{"formula": "corundum-type Co4Nb2O9", "xc": "r2SCAN+U", "remark": "without scattering by spins", "lattice thermal conductivity along the a axis at 300 K from the Boltzmann transport equation with r2SCAN+U [W m-1 K-1]": 4.48, "b-axis κL at 300 K from the phonon BTE with r2SCAN+U [W m-1 K-1]": 4.48, "c-axis lattice thermal conductivity at 300 K from the Boltzmann transport equation with r2SCAN+U [W m-1 K-1]": 4.35, "largest principal value of the r2SCAN+U BTE lattice thermal conductivity tensor at 300 K [W m-1 K-1]": 4.48, "κl,avg (300 K, isotopically pure, BTE, r²SCAN+U) [W m-1 K-1]": 4.45}
{"formula": "SrW2O6", "sg": "C2/m", "xc": "r2SCAN+U", "remark": "without scattering by spins", "lattice thermal conductivity along the a axis at 300 K from the Boltzmann transport equation with r2SCAN+U [W m-1 K-1]": 5.17, "b-axis κL at 300 K from the phonon BTE with r2SCAN+U [W m-1 K-1]": 5.79, "c-axis lattice thermal conductivity at 300 K from the Boltzmann transport equation with r2SCAN+U [W m-1 K-1]": 3.03, "largest principal value of the r2SCAN+U BTE lattice thermal conductivity tensor at 300 K [W m-1 K-1]": 5.79, "κl,avg (300 K, isotopically pure, BTE, r²SCAN+U) [W m-1 K-1]": 4.69}
{"formula": "O4ScW", "sg": "Cmmm, no. 65", "xc": "r2SCAN+U", "remark": "without scattering by spins", "lattice thermal conductivity along the a axis at 300 K from the Boltzmann transport equation with r2SCAN+U [W m-1 K-1]": 16.14, "b-axis κL at 300 K from the phonon BTE with r2SCAN+U [W m-1 K-1]": 14.08, "c-axis lattice thermal conductivity at 300 K from the Boltzmann transport equation with r2SCAN+U [W m-1 K-1]": 31.84, "largest principal value of the r2SCAN+U BTE lattice thermal conductivity tensor at 300 K [W m-1 K-1]": 31.84, "κl,avg (300 K, isotopically pure, BTE, r²SCAN+U) [W m-1 K-1]": 20.79}
{"formula": "Ca2Ni3O8", "sg": "C2/m", "xc": "r2SCAN+U", "lattice thermal conductivity along the a axis at 300 K from the Boltzmann transport equation with r2SCAN+U [W m-1 K-1]": 15.19, "b-axis κL at 300 K from the phonon BTE with r2SCAN+U [W m-1 K-1]": 21.10, "c-axis lattice thermal conductivity at 300 K from the Boltzmann transport equation with r2SCAN+U [W m-1 K-1]": 23.46, "largest principal value of the r2SCAN+U BTE lattice thermal conductivity tensor at 300 K [W m-1 K-1]": 23.61, "MFP above which phonons contribute half of κL at 300 K from the Boltzmann transport equation with r²SCAN+U [nm]": 72.4, "κl,avg (300 K, isotopically pure, BTE, r²SCAN+U) [W m-1 K-1]": 20.24}
{"formula": "Cu2O8Ti3", "sg": "C2/m, no. 12", "xc": "r2SCAN+U", "remark": "without scattering by spins", "lattice thermal conductivity along the a axis at 300 K from the Boltzmann transport equation with r2SCAN+U [W m-1 K-1]": 3.02, "b-axis κL at 300 K from the phonon BTE with r2SCAN+U [W m-1 K-1]": 4.15, "c-axis lattice thermal conductivity at 300 K from the Boltzmann transport equation with r2SCAN+U [W m-1 K-1]": 3.80, "largest principal value of the r2SCAN+U BTE lattice thermal conductivity tensor at 300 K [W m-1 K-1]": 4.15, "κl,avg (300 K, isotopically pure, BTE, r²SCAN+U) [W m-1 K-1]": 3.70}
{"formula": "AgCuO2", "sg": "C2/m, no. 12", "xc": "r2SCAN+U", "remark": "without scattering by electrons", "lattice thermal conductivity along the a axis at 300 K from the Boltzmann transport equation with r2SCAN+U [W m-1 K-1]": 2.23, "b-axis κL at 300 K from the phonon BTE with r2SCAN+U [W m-1 K-1]": 25.38, "c-axis lattice thermal conductivity at 300 K from the Boltzmann transport equation with r2SCAN+U [W m-1 K-1]": 6.32, "largest principal value of the r2SCAN+U BTE lattice thermal conductivity tensor at 300 K [W m-1 K-1]": 25.38, "κl,avg (300 K, isotopically pure, BTE, r²SCAN+U) [W m-1 K-1]": 11.18}
{"formula": "Zn2Ni3O8", "sg": "C2/m", "xc": "r2SCAN+U", "lattice thermal conductivity along the a axis at 300 K from the Boltzmann transport equation with r2SCAN+U [W m-1 K-1]": 13.29, "b-axis κL at 300 K from the phonon BTE with r2SCAN+U [W m-1 K-1]": 17.44, "c-axis lattice thermal conductivity at 300 K from the Boltzmann transport equation with r2SCAN+U [W m-1 K-1]": 22.23, "largest principal value of the r2SCAN+U BTE lattice thermal conductivity tensor at 300 K [W m-1 K-1]": 22.23, "MFP above which phonons contribute half of κL at 300 K from the Boltzmann transport equation with r²SCAN+U [nm]": 94.6, "κl,avg (300 K, isotopically pure, BTE, r²SCAN+U) [W m-1 K-1]": 17.85}
{"formula": "Y6Cu11O24", "sg": "P-1", "xc": "r2SCAN+U", "remark": "without scattering by spins", "lattice thermal conductivity along the a axis at 300 K from the Boltzmann transport equation with r2SCAN+U [W m-1 K-1]": 12.34, "b-axis κL at 300 K from the phonon BTE with r2SCAN+U [W m-1 K-1]": 11.03, "c-axis lattice thermal conductivity at 300 K from the Boltzmann transport equation with r2SCAN+U [W m-1 K-1]": 11.62, "largest principal value of the r2SCAN+U BTE lattice thermal conductivity tensor at 300 K [W m-1 K-1]": 13.46, "κl,avg (300 K, isotopically pure, BTE, r²SCAN+U) [W m-1 K-1]": 11.71}
{"formula": "HfO3V", "sg": "Pnma, no. 62", "xc": "r2SCAN+U", "remark": "without scattering by spins", "lattice thermal conductivity along the a axis at 300 K from the Boltzmann transport equation with r2SCAN+U [W m-1 K-1]": 7.32, "b-axis κL at 300 K from the phonon BTE with r2SCAN+U [W m-1 K-1]": 2.74, "c-axis lattice thermal conductivity at 300 K from the Boltzmann transport equation with r2SCAN+U [W m-1 K-1]": 5.80, "largest principal value of the r2SCAN+U BTE lattice thermal conductivity tensor at 300 K [W m-1 K-1]": 7.32, "κl,avg (300 K, isotopically pure, BTE, r²SCAN+U) [W m-1 K-1]": 5.32}
{"formula": "O6Pt2Ti", "sg": "Pmn21, no. 31", "xc": "r2SCAN+U", "lattice thermal conductivity along the a axis at 300 K from the Boltzmann transport equation with r2SCAN+U [W m-1 K-1]": 22.53, "b-axis κL at 300 K from the phonon BTE with r2SCAN+U [W m-1 K-1]": 7.57, "c-axis lattice thermal conductivity at 300 K from the Boltzmann transport equation with r2SCAN+U [W m-1 K-1]": 10.63, "largest principal value of the r2SCAN+U BTE lattice thermal conductivity tensor at 300 K [W m-1 K-1]": 22.53, "MFP above which phonons contribute half of κL at 300 K from the Boltzmann transport equation with r²SCAN+U [nm]": 47.4, "κl,avg (300 K, isotopically pure, BTE, r²SCAN+U) [W m-1 K-1]": 13.64}
{"formula": "ordered W0.5Mo0.5O2", "sg": "P-421m, no. 113", "xc": "r2SCAN+U", "remark": "without scattering by spins", "lattice thermal conductivity along the a axis at 300 K from the Boltzmann transport equation with r2SCAN+U [W m-1 K-1]": 31.00, "b-axis κL at 300 K from the phonon BTE with r2SCAN+U [W m-1 K-1]": 31.00, "c-axis lattice thermal conductivity at 300 K from the Boltzmann transport equation with r2SCAN+U [W m-1 K-1]": 30.08, "largest principal value of the r2SCAN+U BTE lattice thermal conductivity tensor at 300 K [W m-1 K-1]": 31.00, "κl,avg (300 K, isotopically pure, BTE, r²SCAN+U) [W m-1 K-1]": 31.55}
{"formula": "CoKNi2O6", "sg": "C2/c, no. 15", "xc": "r2SCAN+U", "lattice thermal conductivity along the a axis at 300 K from the Boltzmann transport equation with r2SCAN+U [W m-1 K-1]": 50.90, "b-axis κL at 300 K from the phonon BTE with r2SCAN+U [W m-1 K-1]": 57.05, "c-axis lattice thermal conductivity at 300 K from the Boltzmann transport equation with r2SCAN+U [W m-1 K-1]": 9.72, "largest principal value of the r2SCAN+U BTE lattice thermal conductivity tensor at 300 K [W m-1 K-1]": 57.05, "MFP above which phonons contribute half of κL at 300 K from the Boltzmann transport equation with r²SCAN+U [nm]": 42.0, "κl,avg (300 K, isotopically pure, BTE, r²SCAN+U) [W m-1 K-1]": 39.05}